DFT results

compound	symmetry	theory	DOS near E_F (about ±0.2 eV) [states/eV per atom]	DOS spin polarization near E_F [%]	largest local spin magnetic moment μ_spin [μ_B]
FeCoPtNi5	Pmm2	PBEsol	1.109	-62.01	2.779